orthorhombic BaP2N4 in Ima2 by r2SCAN meta-GGA -> magnetic moment 0.00 μB/atom
SbBS3 in P213 by r2SCAN meta-GGA -> magnetic moment 0.00 μB/atom
tetragonal Hf5GaTe2 in I4/mcm by r2SCAN+rVV10 -> magnetic moment 0.00 μB/atom
tetragonal KBe2PS in I4mm by r2SCAN meta-GGA -> magnetic moment 0.00 μB/atom